DFT results

| Crystal | System | Method | Remark | Initial-state part of BE(Si 2p3/2) − BE(2p3/2 of Si bonded to 2 H in SiH2 gas) [eV] |
|---|---|---|---|---|
| amorphous HfO2 surface at a coverage of 6.7 OH per nm² | Si atom (in SiH2; bonded to 2 H, and to 2 O of the surface) of reacted SiH2 (turned into H3OSi (with OH from the slab, on O)), areal coverage of 0.84 per square nanometer | r2SCAN ΔSCF on r2SCAN+rVV10 geometries | not checked against measurements; one small patch, and a learned potential made the glass; other products may be lower | -0.43 |